formula	functional	remark	adsorption energy from the free atom, once it has entered or rearranged the surface [eV]
a single Cu adatom on Al(111) with Ta in a quarter of its top layer	r2SCAN+rVV10	this method missed its lab check on metal adatoms; the added element's arrangement is assumed; one such structure, met by chance	-3.273